{"formula": "tetragonal SrTiO3", "sg": "I4/mcm", "case": "Hg on Ti's site, net spin 0 μB at charge 0 and 1 μB at charge -1, in a metastable form at charge 0", "xc": "r²SCAN + one-dimensional multiphonon theory with HSE06 coupling", "remark": "one charge is never the lowest (negative U); depends on the cell's size; may include a distortion of the host itself; other routes probably dominate; such values missed their lab check badly, and real capture can be far faster", "direct nonradiative multiphonon hole capture cross section at room temperature, initial charge state -1 [cm²]": 3e-15}
{"formula": "monoclinic HfO2", "sg": "No. 14", "case": "V_Hf-H_i pair, spin state with total moment 0 μB for defect charge -1 and 1 μB for defect charge -2, metastable form of the defect at charge -2", "xc": "HSE06 + one-dimensional multiphonon theory", "remark": "one charge is never the lowest (negative U); the carrier changes its orbital on the way; one vibration describes it poorly; from an extrapolated curve; such values missed their lab check badly, and real capture can be far faster", "σn(T = 300 K) for direct multiphonon capture of an electron at a defect of charge -1 [cm²]": 1.1e-19, "σn(T = 150 K) for direct multiphonon capture of an electron at a defect of charge -1 [cm²]": 2.6e-20, "σn(T = 450 K) for direct multiphonon capture of an electron at a defect of charge -1 [cm²]": 2.4e-19, "direct multiphonon electron capture coefficient at room temperature for the defect in charge state -1 [cm³/s]": 1.1e-12, "thermal activation energy of σn near 300 K, electron capture at q = -1 [eV]": 0.05}